Simulation summary

Boltzmann equation in r2SCAN+U, with Ni's mass set to 24.3 predicts that rhombohedral MgNiO<sub>3</sub> [R-3] (temperature: 300, mass of: Ni, mass: 24.3) has a mean lattice thermal conductivity at 300 K by the Boltzmann equation in r2SCAN+U, with one element's mass changed of 24.21 W/(m K), a lattice thermal conductivity in its best direction at 300 K by the Boltzmann equation in r2SCAN+U, with one element's mass changed of 26.10 W/(m K), a lattice thermal conductivity in its worst direction at 300 K by the Boltzmann equation in r2SCAN+U, with one element's mass changed of 20.43 W/(m K), a ratio of the best direction's lattice thermal conductivity to the worst's at 300 K by the Boltzmann equation in r2SCAN+U, with one element's mass changed of 1.28, a mean lattice thermal conductivity with one isotope of each element at 300 K by the Boltzmann equation in r2SCAN+U, with one element's mass changed of 24.81 W/(m K) and a mean width of the phonons, as a share of their frequency, at 300 K by the Boltzmann equation in r2SCAN+U, with one element's mass changed of 0.69 %. Boltzmann equation in r2SCAN+U, with Si's mass set to 72.6 predicts that cubic V<sub>2</sub>SiO<sub>4</sub> [Fd-3m] (temperature: 300, mass of: Si, mass: 72.6) (remark: without scattering by spins) has a mean lattice thermal conductivity at 300 K by the Boltzmann equation in r2SCAN+U, with one element's mass changed of 35.58 W/(m K), a lattice thermal conductivity in its best direction at 300 K by the Boltzmann equation in r2SCAN+U, with one element's mass changed of 35.58 W/(m K), a lattice thermal conductivity in its worst direction at 300 K by the Boltzmann equation in r2SCAN+U, with one element's mass changed of 35.58 W/(m K), a ratio of the best direction's lattice thermal conductivity to the worst's at 300 K by the Boltzmann equation in r2SCAN+U, with one element's mass changed of 1.00, a mean lattice thermal conductivity with one isotope of each element at 300 K by the Boltzmann equation in r2SCAN+U, with one element's mass changed of 35.81 W/(m K) and a lattice thermal conductivity along a at 300 K by the Boltzmann equation in r2SCAN+U, with one element's mass changed of 35.58 W/(m K). Boltzmann equation in r2SCAN+U, with Tl's mass set to 39 predicts that TlTiVO5 [Pna21] (temperature: 300, mass of: Tl, mass: 39.0) has a mean lattice thermal conductivity at 300 K by the Boltzmann equation in r2SCAN+U, with one element's mass changed of 0.99 W/(m K), a lattice thermal conductivity in its best direction at 300 K by the Boltzmann equation in r2SCAN+U, with one element's mass changed of 1.06 W/(m K), a lattice thermal conductivity in its worst direction at 300 K by the Boltzmann equation in r2SCAN+U, with one element's mass changed of 0.92 W/(m K), a ratio of the best direction's lattice thermal conductivity to the worst's at 300 K by the Boltzmann equation in r2SCAN+U, with one element's mass changed of 1.15, a mean lattice thermal conductivity with one isotope of each element at 300 K by the Boltzmann equation in r2SCAN+U, with one element's mass changed of 1.00 W/(m K) and a mean width of the phonons, as a share of their frequency, at 300 K by the Boltzmann equation in r2SCAN+U, with one element's mass changed of 5.40 %. Boltzmann equation in r2SCAN+U, with Mo's mass set to 183.8 gives cubic Cu<sub>3</sub>MoO<sub>6</sub> [Pa-3] (temperature: 300, mass of: Mo, mass: 183.8) (remark: without scattering by spins) a mean lattice thermal conductivity at 300 K by the Boltzmann equation in r2SCAN+U, with one element's mass changed of 1.46 W/(m K), a lattice thermal conductivity in its best direction at 300 K by the Boltzmann equation in r2SCAN+U, with one element's mass changed of 1.46 W/(m K), a lattice thermal conductivity in its worst direction at 300 K by the Boltzmann equation in r2SCAN+U, with one element's mass changed of 1.46 W/(m K), a ratio of the best direction's lattice thermal conductivity to the worst's at 300 K by the Boltzmann equation in r2SCAN+U, with one element's mass changed of 1.00, a mean lattice thermal conductivity with one isotope of each element at 300 K by the Boltzmann equation in r2SCAN+U, with one element's mass changed of 1.47 W/(m K) and a lattice thermal conductivity along a at 300 K by the Boltzmann equation in r2SCAN+U, with one element's mass changed of 1.46 W/(m K). Boltzmann equation in r2SCAN+U, with O's mass set to 8 gives double perovskite Ba2MnWO6 [Fm-3m] (temperature: 300, mass of: O, mass: 8.0) (remark: without scattering by spins) a mean lattice thermal conductivity at 300 K by the Boltzmann equation in r2SCAN+U, with one element's mass changed of 4.72 W/(m K), a lattice thermal conductivity in its best direction at 300 K by the Boltzmann equation in r2SCAN+U, with one element's mass changed of 4.72 W/(m K), a lattice thermal conductivity in its worst direction at 300 K by the Boltzmann equation in r2SCAN+U, with one element's mass changed of 4.72 W/(m K), a ratio of the best direction's lattice thermal conductivity to the worst's at 300 K by the Boltzmann equation in r2SCAN+U, with one element's mass changed of 1.00, a mean lattice thermal conductivity with one isotope of each element at 300 K by the Boltzmann equation in r2SCAN+U, with one element's mass changed of 4.74 W/(m K) and a lattice thermal conductivity along a at 300 K by the Boltzmann equation in r2SCAN+U, with one element's mass changed of 4.72 W/(m K).